Simulation summary

When thermal ALD of Rh on Rh(111) from RhF6, then HCOOH (doses: 10 Pa for 2 s then 100 Pa for 10 s, with 5 s purges) is calculated with a mean-field microkinetic model on RPBE//rev-vdW-DF2 (worse than guessing on published processes) (remark: this model missed its lab check; saturation is unsure, as dense layers rebuild the surface), the lowest temperature of the ALD window (scanned from 50 to 400 °C) is 275 °C.